Simulation summary

Crystal & Space group & System & Method & Remark & Smallest-magnitude principal value of the ¹⁷O hyperfine tensor [MHz] & Intermediate-magnitude principal value of the ¹⁷O hyperfine tensor [MHz] & ¹⁷O A-tensor eigenvalue of largest magnitude [MHz] & Core spin-polarisation contribution to A$_{iso}$(¹⁷O) [MHz] \\
\hline
baddeleyite-type hafnium(IV) oxide & - & P-for-O substitution (P$_{\mathrm{O}}$), charge 0, spin 1/2, on the O site with 3 Hf at a mean 2.08 Å, about C1 symmetry, nucleus: O with 3 Hf at 2.06 to 2.15 Å, 3.12 Å from the atom with the most spin & HSE06 & this charge is never the stable one & -5.46 & -5.67 & -15.0 & 2.38 \\
α-quartz silicon(IV) oxide & P3$_2$21 & P-for-O substitution (P$_{\mathrm{O}}$), charge +1, spin 1, about C1 symmetry, nucleus: O with 2 Si at 1.59 to 1.64 Å, 3.09 Å from the atom with the most spin & HSE06 & the ground state is unsure & -5.60 & -6.07 & -16.8 & 2.92 \\
α-aluminum(III) oxide & - & vacancy-Si pair (v$_{\mathrm{O}}$–Si$_{\mathrm{Al}}$), charge -2, spin 1/2, about C1 symmetry, nucleus: O with 4 Al at 1.84 to 2.16 Å, 3.29 Å from the atom with the most spin & HSE06 & - & -26.4 & -26.4 & -34.7 & 1.61 \\
indium gallium zinc oxide & P2/m & Zn-Ga pair (Zn$_{\mathrm{Ga}}$–Ga$_{\mathrm{Zn}}$), Ga and Zn ordered in rows, charge +1, spin 1/2, about C1 symmetry, nucleus: O with 3 Zn at 1.96 to 2.01 Å and 1 Ga at 2.01 Å, 2.59 Å from the atom with the most spin & HSE06 & - & 5.10 & 5.22 & -53.2 & 16.7 \\